Computed values

Crystal; System; Theory; Remark; Result
MoI2* + H* → MoI* + HI* on Mo(321); -; harmonic transition-state theory on rev-vdW-DF2; "this method missed its lab check on barriers; no saddle, and the path may rise further"; "log10 k_fwd (s⁻¹ per site, unit coverages) at 200 °C -13.4; log10 k_fwd (s⁻¹ per site, unit coverages) at 300 °C -8.6; log10 k_fwd (s⁻¹ per site, unit coverages) at 400 °C -5.3"
*SiI2CH3 → *CH3 + *SiI2 on the Si-terminated (10-12) facet of NbSi2; -; harmonic transition-state theory on r²SCAN+rVV10//rev-vdW-DF2; the same calculation in rev-vdW-DF2 missed its lab check on barriers; "log10(k_1/s⁻¹), forward step, T = 200 °C 0.4; log10(k_1/s⁻¹), forward step, T = 300 °C 2.5; log10(k_1/s⁻¹), forward step, T = 400 °C 4.0"
AlH(CH3)2F* → AlH(CH3)2* + F* on the Al-terminated Al3Ti(110) surface; -; harmonic transition-state theory on RPBE//rev-vdW-DF2; -; "log10(k_1/s⁻¹), forward step, T = 200 °C 4.8; log10(k_1/s⁻¹), forward step, T = 300 °C 6.1; log10(k_1/s⁻¹), forward step, T = 400 °C 7.0; log10 of the backward rate constant in site⁻¹ s⁻¹ at 300 °C and unit coverages 11.4"
elementary step CHCCH* + * → CHC* + CH* on W(110); -; harmonic transition-state theory on optB88-vdW//rev-vdW-DF2; the same calculation in rev-vdW-DF2 missed its lab check on barriers; "log10(k_1/s⁻¹), forward step, T = 200 °C 9.4; log10(k_1/s⁻¹), forward step, T = 300 °C 10.1; log10(k_1/s⁻¹), forward step, T = 400 °C 10.6; log10 of the backward rate constant in site⁻¹ s⁻¹ at 300 °C and unit coverages -0.8"
surface reaction CNH_ads → CN_ads + H_ads on tetragonal MoSi2(110) terminated by both Mo and Si atoms; -; harmonic transition-state theory on RPBE//rev-vdW-DF2; -; "log10(k_1/s⁻¹), forward step, T = 200 °C 3.0; log10(k_1/s⁻¹), forward step, T = 300 °C 4.9; log10(k_1/s⁻¹), forward step, T = 400 °C 6.3; log10 of the backward rate constant in site⁻¹ s⁻¹ at 300 °C and unit coverages 6.5"
Al(C2H5)Cl(ads) → Al(C2H5)(ads) + Cl(ads) on CoAl(110) with mixed Al/Co termination; -; harmonic transition-state theory on RPBE//rev-vdW-DF2; -; "log10(k_1/s⁻¹), forward step, T = 200 °C 10.7; log10(k_1/s⁻¹), forward step, T = 300 °C 10.9; log10(k_1/s⁻¹), forward step, T = 400 °C 11.1; log10 of the backward rate constant in site⁻¹ s⁻¹ at 300 °C and unit coverages 9.6"
the reaction Ti(CH3NCH2)(N(CH3)2)* → Ti(N(CH3)2)* + CH3NCH2* on Si-terminated TiSi(210) (axes b < c < a); -; harmonic transition-state theory on RPBE//rev-vdW-DF2; the saddle has no imaginary mode on a rigid slab; "log10(k_1/s⁻¹), forward step, T = 200 °C -0.5; log10(k_1/s⁻¹), forward step, T = 300 °C 1.9; log10(k_1/s⁻¹), forward step, T = 400 °C 3.5; log10 of the backward rate constant in site⁻¹ s⁻¹ at 300 °C and unit coverages 11.8"
SiH2N(CH3)2(ads) → SiHN(CH3)2(ads) + H(ads) on Si-terminated IrSi(011) (axes b < a < c); -; harmonic transition-state theory on RPBE//rev-vdW-DF2; -; "log10(k_1/s⁻¹), forward step, T = 200 °C 8.2; log10(k_1/s⁻¹), forward step, T = 300 °C 9.1; log10(k_1/s⁻¹), forward step, T = 400 °C 9.7; log10 of the backward rate constant in site⁻¹ s⁻¹ at 300 °C and unit coverages 7.2"
reaction Ru(cod)(CO)* → Ru(CO)* + cod* on Ru(0001); cod: 1,5-cyclooctadiene; harmonic transition-state theory on r²SCAN+rVV10//rev-vdW-DF2; "the same calculation in rev-vdW-DF2 missed its lab check on barriers; the barrier may be too low, as DFT didn't follow the whole path; DFT didn't follow the whole path"; "log10(k_1/s⁻¹), forward step, T = 200 °C 2.7; log10(k_1/s⁻¹), forward step, T = 300 °C 4.5; log10(k_1/s⁻¹), forward step, T = 400 °C 5.7; log10 of the backward rate constant in site⁻¹ s⁻¹ at 300 °C and unit coverages 3.9"
*Al(C2H5)Cl2 → *AlCl2 + *C2H5 on the Al-terminated (100) facet of RuAl; -; harmonic transition-state theory on rev-vdW-DF2; this method missed its lab check on barriers; "log10(k_1/s⁻¹), forward step, T = 200 °C 2.1; log10(k_1/s⁻¹), forward step, T = 300 °C 3.9; log10(k_1/s⁻¹), forward step, T = 400 °C 5.2; log10 of the backward rate constant in site⁻¹ s⁻¹ at 300 °C and unit coverages 9.0; log10 of the reaction probability per incident gas molecule at 300 °C 0.0"
MoO(NH)(OH)Cl2* → MoO(NH)Cl2* + OH* on the Mo/N-terminated β-Mo2N(001) surface; -; harmonic transition-state theory on RPBE//rev-vdW-DF2; -; "log10(k_1/s⁻¹), forward step, T = 200 °C 7.5; log10(k_1/s⁻¹), forward step, T = 300 °C 8.5; log10(k_1/s⁻¹), forward step, T = 400 °C 9.1; log10 of the backward rate constant in site⁻¹ s⁻¹ at 300 °C and unit coverages 7.2"
reaction Ir(EtCp)(CO)2* → Ir(EtCp)(CO)* + CO* on Ir(111); -; harmonic transition-state theory on rev-vdW-DF2; this method missed its lab check on barriers; "log10(k_1/s⁻¹), forward step, T = 200 °C 10.5; log10(k_1/s⁻¹), forward step, T = 300 °C 10.9; log10(k_1/s⁻¹), forward step, T = 400 °C 11.3; log10 of the backward rate constant in site⁻¹ s⁻¹ at 300 °C and unit coverages 5.4; log10 of the reaction probability per incident gas molecule at 300 °C 0.0"
H2O* + F* → HF* + OH* on Rh(211); -; harmonic transition-state theory on r²SCAN+rVV10//rev-vdW-DF2; "the same calculation in rev-vdW-DF2 missed its lab check on barriers; the saddle is mainly another motion than the bond's breaking; the slab's lower magnetic state isn't used"; "log10 k_fwd (s⁻¹ per site, unit coverages) at 200 °C 9.0; log10 k_fwd (s⁻¹ per site, unit coverages) at 300 °C 9.3; log10 k_fwd (s⁻¹ per site, unit coverages) at 400 °C 9.6; log10 of the backward rate constant in site⁻¹ s⁻¹ at 300 °C and unit coverages 11.1"
H2_ads + Cl_ads -> HCl_ads + H_ads on Al3Ta(110) (Al-terminated); -; harmonic transition-state theory on RPBE//rev-vdW-DF2; -; "log10 k_fwd (s⁻¹ per site, unit coverages) at 200 °C -4.6; log10 k_fwd (s⁻¹ per site, unit coverages) at 300 °C -2.0; log10 k_fwd (s⁻¹ per site, unit coverages) at 400 °C -0.2; log10 of the backward rate constant in site⁻¹ s⁻¹ at 300 °C and unit coverages 12.1"
the reaction Ni(dmap)* + O* → Ni(CH3N(CH3)CH2C(CH3)O)* + OH* on Ni(111); dmap: 1-dimethylamino-2-propoxide; harmonic transition-state theory on r²SCAN+rVV10//rev-vdW-DF2; the same calculation in rev-vdW-DF2 missed its lab check on barriers; "log10 k_fwd (s⁻¹ per site, unit coverages) at 200 °C 3.0; log10 k_fwd (s⁻¹ per site, unit coverages) at 300 °C 4.8; log10 k_fwd (s⁻¹ per site, unit coverages) at 400 °C 6.1; log10 of the backward rate constant in site⁻¹ s⁻¹ at 300 °C and unit coverages 6.2"
Al(CH3)I2(ads) → AlI2(ads) + CH3(ads) on Al-terminated theta-CuAl2(001); -; harmonic transition-state theory on rev-vdW-DF2; this method missed its lab check on barriers; "log10(k_1/s⁻¹), forward step, T = 200 °C 4.9; log10(k_1/s⁻¹), forward step, T = 300 °C 6.2; log10(k_1/s⁻¹), forward step, T = 400 °C 7.1; log10 of the backward rate constant in site⁻¹ s⁻¹ at 300 °C and unit coverages 6.9; log10 of the reaction probability per incident gas molecule at 300 °C 0.0"
CoSi(100), Co/Si-terminated: CCCC* → 2 C2*; -; harmonic transition-state theory on RPBE//rev-vdW-DF2; -; "log10(k_1/s⁻¹), forward step, T = 200 °C -1.5; log10(k_1/s⁻¹), forward step, T = 300 °C 0.8; log10(k_1/s⁻¹), forward step, T = 400 °C 2.5; log10 of the backward rate constant in site⁻¹ s⁻¹ at 300 °C and unit coverages 0.9"
surface reaction IrCl(CO)3(ads) + AlI3(ads) → Ir(CO)3(ads) + AlClI3(ads) on Al/Ir-terminated IrAl(110); -; harmonic transition-state theory on RPBE//rev-vdW-DF2; "the barrier may be far too high, as the path may not begin at the reactant's lowest pose; only an estimate, as no saddle converged"; "log10 k_fwd (s⁻¹ per site, unit coverages) at 200 °C 4.4; log10 k_fwd (s⁻¹ per site, unit coverages) at 300 °C 6.0; log10 k_fwd (s⁻¹ per site, unit coverages) at 400 °C 7.1"
reaction H2* → 2 H* on Al/Ni-terminated NiAl(110) precovered with 8.5 Cl per nm²; lateral cell area: 0.94 nm²; harmonic transition-state theory on r²SCAN+rVV10//rev-vdW-DF2; the same calculation in rev-vdW-DF2 missed its lab check on clean surfaces' barriers; "log10(k_1/s⁻¹), forward step, T = 200 °C 3.5; log10(k_1/s⁻¹), forward step, T = 300 °C 4.5; log10(k_1/s⁻¹), forward step, T = 400 °C 5.2; log10 of the backward rate constant in site⁻¹ s⁻¹ at 300 °C and unit coverages 12.2; log10 of the reactive uptake coefficient at 300 °C, excluding site blocking by the layer -7.1"
reaction RuH(PF3)2* → RuH(PF3)* + PF3* on Ru/Si-terminated CsCl-type RuSi(110); -; harmonic transition-state theory on rev-vdW-DF2; this method missed its lab check on barriers; "log10(k_1/s⁻¹), forward step, T = 200 °C 2.3; log10(k_1/s⁻¹), forward step, T = 300 °C 4.1; log10(k_1/s⁻¹), forward step, T = 400 °C 5.4; log10 of the backward rate constant in site⁻¹ s⁻¹ at 300 °C and unit coverages 4.7"
reaction between adsorbed SiH4 and adsorbed Br giving adsorbed SiH3 and adsorbed HBr on Si-terminated C49-TiSi2(021) (indexed with a < c < b); -; harmonic transition-state theory on rev-vdW-DF2; "this method missed its lab check on barriers; DFT didn't follow the whole path"; "log10 k_fwd (s⁻¹ per site, unit coverages) at 200 °C 4.1; log10 k_fwd (s⁻¹ per site, unit coverages) at 300 °C 5.5; log10 k_fwd (s⁻¹ per site, unit coverages) at 400 °C 6.5; log10 of the backward rate constant in site⁻¹ s⁻¹ at 300 °C and unit coverages 10.3"
decomposition of adsorbed CH3NH2 to adsorbed CH3 and adsorbed NH2 on N/Ti-terminated TiN(100); -; harmonic transition-state theory on rev-vdW-DF2; this method missed its lab check on barriers; "log10(k_1/s⁻¹), forward step, T = 200 °C -6.6; log10(k_1/s⁻¹), forward step, T = 300 °C -3.0; log10(k_1/s⁻¹), forward step, T = 400 °C -0.5; log10 of the backward rate constant in site⁻¹ s⁻¹ at 300 °C and unit coverages -3.4; log10 of the reaction probability per incident gas molecule at 300 °C -11.4"
reaction dmap* → CH3N(CH3)CH2C(CH3)O* + H* on Ni/Si-terminated NiSi(010) (axes b < a < c); dmap: 1-dimethylamino-2-propoxide; harmonic transition-state theory on RPBE//rev-vdW-DF2; the barrier may be too low, as DFT didn't follow the whole path; "log10(k_1/s⁻¹), forward step, T = 200 °C 0.6; log10(k_1/s⁻¹), forward step, T = 300 °C 2.7; log10(k_1/s⁻¹), forward step, T = 400 °C 4.2; log10 of the backward rate constant in site⁻¹ s⁻¹ at 300 °C and unit coverages 0.9"
surface reaction AlH(CH3)2F(ads) + RhF5(ads) → Al(CH3)2F(ads) + RhHF5(ads) on Al/Rh-terminated RhAl(110); -; harmonic transition-state theory on RPBE//rev-vdW-DF2; "a pose with a barely broken bond is lower; only an estimate, as no saddle converged; further bonds break past the saddle"; "log10 k_fwd (s⁻¹ per site, unit coverages) at 200 °C -7.0; log10 k_fwd (s⁻¹ per site, unit coverages) at 300 °C -4.0; log10 k_fwd (s⁻¹ per site, unit coverages) at 400 °C -1.8"